First-principles data

With transition-state theory on optB88-vdW//r²SCAN+rVV10, we obtain for the reaction O-H* + Hf(NMe2)4 → O-Hf(NMe2)3* + HNMe2 (Hf(NMe2)4 = tetrakis(dimethylamido)hafnium) at a full inhibitor layer of 1,2-ethanedithiol (bound by ethanedithiol + OH* → C2H5S2* + H2O; 3.3 per nm²) on a-HfO2 (6.7 OH/nm²) (1.19 nm² cell, gas at 10 Pa) (remark: not checked against measurements; a surface atom is drawn up, over an unknown barrier; from a constrained structure, not a true saddle; one patch of a glass that a learned potential made; with estimated vibrations) a lg(r_net / s⁻¹) per site, competing pathways excluded, T = 150 °C of -13.5, a lg(r_net / s⁻¹) per site, competing pathways excluded, T = 250 °C of -12.0 and a lg(r_net / s⁻¹) per site, competing pathways excluded, T = 350 °C of -10.9.